First-principles data

Compound	System	Theory	Remark	Result
polar orthorhombic (Pca21) Hf0.5Zr0.5O2	(111) film at 0% biaxial strain, one quasi-random Hf16Zr16O64 cell, uniform polarization reversal through the tetragonal structure	r2SCAN+rVV10	not checked against measurements	switching barrier 62.6 meV per formula unit; spontaneous polarization (half the charge switched along c) 53.8 μC/cm²; spontaneous polarization (normal to the film) 31.4 μC/cm²
polar orthorhombic (Pca21) Hf0.5Zr0.5O2 with La on 6.25% of the cation sites and compensating vacancies on 1.56% of the O sites	(111) film at 0% biaxial strain, one quasi-random Hf15Zr15La2O63 cell, uniform polarization reversal with oxygen crossing the cation planes, through Pbcm	DFT (r2SCAN)	not checked against measurements	switching barrier 147.7 meV per formula unit; energy of the reversed state relative to the start, with the dopants left in place 6.0 meV per formula unit; spontaneous polarization (half the charge switched along c) 66.7 μC/cm²
o-ZrO$_2$ (Pca2₁, polar)	(001) film, +2% biaxial strain, homogeneous switching via Pbcm with O crossing the cation planes	DFT (LDA)	not checked against measurements	switching barrier 126.2 meV per formula unit; spontaneous polarization (half the charge switched along c) 67.5 μC/cm²
polar orthorhombic ZrO$_2$ (space group 29) with a cation-site Ti fraction of 6.25%	film orientation (111), biaxial strain -1%, one Zr$_{30}$Ti$_2$O$_{64}$ SQS, switching path: uniform, via tetragonal	r2SCAN+rVV10	not checked against measurements	switching barrier 35.1 meV per formula unit; energy of the reversed state relative to the start, with the dopants left in place 0.5 meV per formula unit; spontaneous polarization (half the charge switched along c) 55.7 μC/cm²; spontaneous polarization (normal to the film) 32.8 μC/cm²
polar orthorhombic (Pca21) Hf0.5Zr0.5O2 with Gd on 6.25% of the cation sites and compensating vacancies on 1.56% of the O sites	(001) film at +1% biaxial strain, one quasi-random Hf15Zr15Gd2O63 cell, uniform polarization reversal with oxygen crossing the cation planes, through Pbcm	DFT (PBEsol)	not checked against measurements	switching barrier 149.3 meV per formula unit; energy of the reversed state relative to the start, with the dopants left in place 4.0 meV per formula unit; spontaneous polarization (half the charge switched along c) 67.1 μC/cm²
polar orthorhombic (Pca21) HfO2 with Ce on 6.25% of the cation sites	(111) film at 0% biaxial strain, one quasi-random Hf30Ce2O64 cell, lowest unconstrained path found for polarization reversal in 32 formula units	DFT (r2SCAN)	not checked against measurements	switching barrier 60.7 meV per formula unit
polar orthorhombic (Pca21) ZrO$_2$ with Sc on 12.5% of the cation sites and compensating vacancies on 3.12% of the O sites	σ = 0, Zr$_{28}$Sc$_4$O$_{62}$ SQS (one configuration), homogeneous P reversal through P4_2/nmc	DFT (PBEsol)	not checked against measurements; the polar phase is strongly distorted	switching barrier 10.0 meV per formula unit; energy of the reversed state relative to the start, with the dopants left in place 5.8 meV per formula unit; spontaneous polarization (half the charge switched along c) 41.0 μC/cm²
Hf$_{0.5}$Zr$_{0.5}$O$_2$ (polar orthorhombic, No. 29) doped with Gd and Ta on 3.12% and 3.12% of the cation sites respectively	fully relaxed, one Hf$_{15}$Zr$_{15}$GdTaO$_{64}$ SQS, uniform shift-across (SA) switching path through Pbcm, O passing through the cation planes	r2SCAN+rVV10	not checked against measurements	switching barrier 145.7 meV per formula unit; energy of the reversed state relative to the start, with the dopants left in place 0.7 meV per formula unit; spontaneous polarization (half the charge switched along c) 67.1 μC/cm²
neodymium-doped wurtzite GaN (8.33% of cation sites)	stress-free, one Ga$_{44}$Nd$_4$N$_{48}$ SQS, most favourable unconstrained ferroelectric reversal path identified in a cell of 48 f.u.	DFT (r2SCAN)	not checked against measurements	switching barrier 88.0 meV per formula unit
lanthanum-doped wurtzite AlN (8.33% of cation sites)	(0001)-oriented film at -2% epitaxial strain, biaxial, one Al$_{44}$La$_4$N$_{48}$ special quasirandom structure, uniform switching through the hexagonal layered (h-BN-type) phase	r2SCAN+rVV10	not checked against measurements	switching barrier 549.4 meV per formula unit; energy of the reversed state relative to the start, with the dopants left in place 0.6 meV per formula unit; spontaneous polarization (half the charge switched along c) 136.9 μC/cm²
polar orthorhombic (Pca21) Hf$_{0.5}$Zr$_{0.5}$O$_2$ with Pb on 6.25% of the cation sites and compensating vacancies on 3.12% of the O sites	fully relaxed, one Hf$_{15}$Zr$_{15}$Pb$_2$O$_{62}$ SQS, uniform shift-across (SA) switching path through Pbcm, O passing through the cation planes	r2SCAN+rVV10	not checked against measurements	switching barrier 130.4 meV per formula unit; energy of the reversed state relative to the start, with the dopants left in place 1.4 meV per formula unit; spontaneous polarization (half the charge switched along c) 63.5 μC/cm²
polar orthorhombic (Pca21) ZrO2 with Ti on 12.5% of the cation sites	stress-free, one quasi-random Zr28Ti4O64 cell, uniform polarization reversal through the tetragonal structure	DFT (r2SCAN)	not checked against measurements	switching barrier 33.8 meV per formula unit; energy of the reversed state relative to the start, with the dopants left in place 5.6 meV per formula unit; spontaneous polarization (half the charge switched along c) 46.9 μC/cm²